Computed values

Task: estimate the harmonic transition-state theory on RPBE//rev-vdW-DF2 result for the reaction N2O* → NO* + N* on Rh(111) precovered with 2.5 Me-amd per nm² (1.57 nm² cell, Me-amd: N,N'-dimethylacetamidinate) (remark: the reactant is unbound in this method, so this means little).
Answer: decadic logarithm of the forward rate coefficient in s⁻¹ at 200 °C 9.0, decadic logarithm of the forward rate coefficient in s⁻¹ at 300 °C 9.6 and decadic logarithm of the forward rate coefficient in s⁻¹ at 400 °C 10.0

Q: What does harmonic transition-state theory on optB88-vdW//rev-vdW-DF2 give for the reaction Ru(PhEt)(chd)* → Ru(cyclo[C(CH2CH2)CHCHCHCHCH])(chd)* + H* on Ru(10-15) precovered with 5.9 NH per nm² (1.69 nm² cell, PhEt: ethylbenzene, chd: 1,3-cyclohexadiene) (remark: the same calculation in rev-vdW-DF2 missed its lab check on clean surfaces' barriers; a bond is so stretched that an adsorbate may be little more than its pieces; the layer rearranges into a higher form than its reference, and a lower one may exist; an adsorbate's ring lies on the surface, and has nearly left its metal; it may split as it lands; the search may have missed a lower arrangement of the layer; may be too fast, as any rise to the separated fragments isn't counted)?
A: The decadic logarithm of the forward rate coefficient in s⁻¹ at 200 °C is 2.8, the decadic logarithm of the forward rate coefficient in s⁻¹ at 300 °C is 4.5 and the decadic logarithm of the forward rate coefficient in s⁻¹ at 400 °C is 5.6.

Q: What does harmonic transition-state theory on rev-vdW-DF2 give for the ALD surface step N2H4* + Cl* → NH2NH* + HCl* on Ir(111) with 7.8 nm⁻² of preadsorbed Cl (lateral cell area: 1.03 nm²) (remark: this method missed its lab check on clean surfaces' barriers; the layer rearranges into a higher form than its reference, and a lower one may exist; the barrier may be too high, as the path starts above the reactants' lowest state; the search may have missed a lower arrangement of the layer)?
A: The log10(k_f/s⁻¹) at 200 °C, per site at unit coverages is 3.6, the log10(k_f/s⁻¹) at 300 °C, per site at unit coverages is 5.4 and the log10(k_f/s⁻¹) at 400 °C, per site at unit coverages is 6.6.

Task: estimate the harmonic transition-state theory on r2SCAN+rVV10//rev-vdW-DF2 result for the reaction Mo(CH2CHCH2)Cp(CO)2* → Mo(CH2CHCH2)Cp(CO)* + CO* on Mo(321) precovered with 10.8 H per nm² (lateral cell area: 1.67 nm²) (remark: the same calculation in rev-vdW-DF2 missed its lab check on clean surfaces' barriers; an adsorbate's ring lies on the surface, and has nearly left its metal; the saddle has no imaginary mode on a rigid slab; may be too fast, as any rise to the separated fragments isn't counted).
Answer: decadic logarithm of the forward rate coefficient in s⁻¹ at 200 °C 8.8, decadic logarithm of the forward rate coefficient in s⁻¹ at 300 °C 9.7 and decadic logarithm of the forward rate coefficient in s⁻¹ at 400 °C 10.3

Task: estimate the harmonic transition-state theory on RPBE//rev-vdW-DF2 result for the reaction cyclo[C(CH2CH3)CH2CH2CH2CH2]* → cyclo[C(CH2CH3)CH2CH2CH2CH]* + H* on Al-terminated NiAl(100).
Answer: decadic logarithm of the forward rate coefficient in s⁻¹ at 200 °C 4.1, decadic logarithm of the forward rate coefficient in s⁻¹ at 300 °C 5.8, decadic logarithm of the forward rate coefficient in s⁻¹ at 400 °C 7.0 and base-10 logarithm of the per-site reverse rate constant in s⁻¹ at 300 °C and unit coverages 1.4

Q: What does harmonic transition-state theory on RPBE//rev-vdW-DF2 give for *NH2 + *O → *NH + *OH on the mixed Hf/N-terminated HfN(100) surface?
A: The log10(k_f/s⁻¹) at 200 °C, per site at unit coverages is 9.0, the log10(k_f/s⁻¹) at 300 °C, per site at unit coverages is 9.7, the log10(k_f/s⁻¹) at 400 °C, per site at unit coverages is 10.2 and the base-10 logarithm of the per-site reverse rate constant in s⁻¹ at 300 °C and unit coverages is 10.8.

Q: What does harmonic transition-state theory on rev-vdW-DF2 give for the reaction Al(EtCp)(CH3)* → Al(EtCp)* + CH3* on Al/Ru-terminated RuAl(110) (remark: this method missed its lab check on barriers; an adsorbate's ring lies on the surface, and has nearly left its metal)?
A: The decadic logarithm of the forward rate coefficient in s⁻¹ at 200 °C is 6.4, the decadic logarithm of the forward rate coefficient in s⁻¹ at 300 °C is 7.3 and the decadic logarithm of the forward rate coefficient in s⁻¹ at 400 °C is 8.0.

Task: estimate the harmonic transition-state theory on r2SCAN+rVV10//rev-vdW-DF2 result for the reaction Cu(hfac)(cod)* → Cu(hfac)* + cod* on Al-terminated θ-CuAl2(001) precovered with 21.9 Cu per nm² (1.83 nm² cell, cod: 1,5-cyclooctadiene, hfac: hexafluoroacetylacetonate) (remark: the same calculation in rev-vdW-DF2 missed its lab check on clean surfaces' barriers; the surface itself rearranges; the layer rearranges into a lower form than its reference; an adsorbed state may be short-lived; it may split as it lands; the barrier may be far too high, as the path may not begin at the reactant's lowest pose; counts from the reactant's rearranged layer; the top may be too high, as its layer is in a higher form than the reactant's; the layer is metastable; only an estimate, as no saddle converged; may be too fast, as any rise to the separated fragments isn't counted).
Answer: decadic logarithm of the forward rate coefficient in s⁻¹ at 200 °C 10.0, decadic logarithm of the forward rate coefficient in s⁻¹ at 300 °C 10.4 and decadic logarithm of the forward rate coefficient in s⁻¹ at 400 °C 10.7